DFT results

We ran PBE on SrPbZrTiO6 (Pmm2) and found that its hole effective mass (harmonic mean over directions) is 0.588 m_0, its Hill shear modulus is 45.23 GPa, its Young's modulus E in the Hill approximation is 118.2 GPa, its highest phonon frequency at q = 0 for the cell used in the calculation is 759.0 cm-1, its ν (Hill average) is 0.306 and its longitudinal wave velocity of the polycrystalline aggregate is 5.057 km s⁻¹.

When a neutral Nb-site vacancy (V$_{\mathrm{Nb}}$) in NbS$_{2}$Cl$_{2}$ (C2/m, #12) (simulation box of 30 atoms) is calculated with PBE, the max. atomic spin moment m$_{s}$ is 0.223 Bohr magnetons.